First-principles data

Pb4S2SeTe (Pm, #6); revTPSS (remark: doubtful); direction-averaged hole mass mh (harmonic mean): 0.388 mₑ
bismoclite (bismuth chloride oxide); vdW-DF-cx (remark: doubtful: it relaxed to a cell whose proportions differ from the given one's by over 8%); direction-averaged hole mass mh (harmonic mean): 1.488 mₑ